1. Ni2CuAl (space group I4/mmm): LDA (remark: doubtful: it includes the strain energy of another functional's geometry) energy relative to the P4/mmm structure 10.21 meV/atom
2. MgZnO2 (space group R-3m): SCAN (remark: doubtful: it includes the strain energy of another functional's geometry) energy relative to the P4/mmm structure 6.18 meV/atom
3. low-pressure Mg3BN3: PBEsol energy relative to the P4/mmm structure -26.16 meV/atom
4. Sr2SeTe (space group R-3m): r2SCAN energy relative to the P4/mmm structure -25.50 meV/atom
5. PdAu2In (space group Fm-3m): PET-OMAD-S (machine-learned potential) energy relative to the P4/mmm structure 73.98 meV/atom